| crystal | case | functional | result |
|---|---|---|---|
| the second intermediate in the aqueous cleavage of the Si-O bond of SiF3-OSiH3 (a cluster model of SiO2) by H3PO4 | 1 further explicit water, etchant at 1 mol/L, associative path; at this point: adduct | ωB97M-V/SMD//B3LYP-D4 | Si-O Wiberg bond order (bond to the leaving group) 0.55; intrinsic atomic orbital charge on the central Si 1.96 e; intrinsic atomic orbital charge on the leaving O -1.00 e |
| the sixth intermediate in the aqueous cleavage of the Si-O bond of Si(NH2)2(OH)-OSiH3 (a cluster model of silicon oxynitride) by HF with HCl | 3 further explicit waters, etchant at 1 mol/L, its parts already together, associative path; at this point: adduct | ωB97M-V/SMD//B3LYP-D4 | Si-O Wiberg bond order (bond to the leaving group) 0.37; intrinsic atomic orbital charge on the central Si 1.84 e; intrinsic atomic orbital charge on the leaving O -0.85 e; Si-F Wiberg bond order (new bond) 0.49 |
| the first transition state in the aqueous cleavage of the Si-O bond of SiF3-OSi(OH)3 (a cluster model of SiO2) by F⁻ | 4 further explicit waters, etchant at 1 mol/L, associative path; at this point: Si-F forms | ωB97M-V/SMD//B3LYP-D4 | Si-O Wiberg bond order (bond to the leaving group) 0.80; intrinsic atomic orbital charge on the central Si 2.11 e; intrinsic atomic orbital charge on the leaving O -1.02 e; Si-F Wiberg bond order (forming bond) 0.09 |
| first intermediate in the aqueous cleavage of the Si-O bond of SiF3-OSiH3 (a cluster model of SiO2) by water (helped by acetic acid) | 3 further explicit waters, etchant at 1 mol/L, associative path; at this point: adduct | ωB97M-V/SMD//B3LYP-D4 | Si-O Wiberg bond order (bond to the leaving group) 0.69; intrinsic atomic orbital charge on the central Si 2.03 e; intrinsic atomic orbital charge on the leaving O -1.01 e |
| transition state in the aqueous cleavage of the Si-O bond of SiH(GeH3)2-OH (a cluster model of SiGe) by H3PO4 | 3 further explicit waters, etchant at 1 mol/L, direct path with no adduct; at this point: Si-O forms, Si-O breaks and H transfer | ωB97M-V/SMD//B3LYP-D4 | Si-O Wiberg bond order (bond to the leaving group) 0.46; intrinsic atomic orbital charge on the central Si 0.72 e; intrinsic atomic orbital charge on the leaving O -0.81 e; Si-O Wiberg bond order (forming bond) 0.34 |
| first saddle point along the Si–O bond-breaking path for Si(OH)F2-OSiH3 (SiO2 cluster model) + H2O in the aqueous phase | 6 further explicit waters, in pure water, associative path; at this point: Si-O forms | ωB97M-V/SMD//B3LYP-D4 | Si-O Wiberg bond order (bond to the leaving group) 0.73; intrinsic atomic orbital charge on the central Si 2.00 e; intrinsic atomic orbital charge on the leaving O -1.02 e; Si-O Wiberg bond order (forming bond) 0.22 |
| first transition state in the aqueous cleavage of the Si-O bond of Si(CH3)(OH)2-OSiH3 (a cluster model of a low-k organosilicate) by F⁻ | 1 further explicit water, etchant at 1 mol/L, associative path; at this point: Si-F forms | ωB97M-V/SMD//B3LYP-D4 | Si-O Wiberg bond order (bond to the leaving group) 0.62; intrinsic atomic orbital charge on the central Si 1.81 e; intrinsic atomic orbital charge on the leaving O -1.04 e; Si-F Wiberg bond order (forming bond) 0.21 |
| the second transition state in the aqueous cleavage of the Si-O bond of Si(OH)3-OSi(OH)2F (a cluster model of SiO2) by acid hydrolysis with H3O⁺ | 3 further explicit waters, etchant at 1 mol/L, associative path; at this point: 2 H transfers | ωB97M-V/SMD//B3LYP-D4 | Si-O Wiberg bond order (bond to the leaving group) 0.45; intrinsic atomic orbital charge on the central Si 1.89 e; intrinsic atomic orbital charge on the leaving O -0.92 e |